DFT results

## MgCuAgZn6 (space group Cm), +1.5% biaxial strain in the (010) plane
SevenNet-l3i5 (machine-learned potential) results
energy relative to the unstrained cell: 1.171 meV/atom
mean in-plane stress, positive in tension: 0.786 GPa

## rhombohedral Ag₂MoBr₆ (space group R3̄)
SCAN+rVV10 results
density of states within about 0.2 eV of the Fermi level: 0.568 states/eV per atom
spin polarisation near the Fermi level: 94.43 %
largest spin moment on one atom: 2.093 μB

## Sn4SO7 (space group R3), +4.5% shear strain between [0001] and [1-100]
HSE results
calculated smallest direct gap: 1.690 eV
energy relative to the unstrained cell: 6.737 meV/atom
shear stress: 3.953 GPa

## cubic ZrP₁₂ (space group Fm3̄m)
GGA-PBEsol results
density of states within about 0.4 eV of the Fermi level: 0.855 states/eV per atom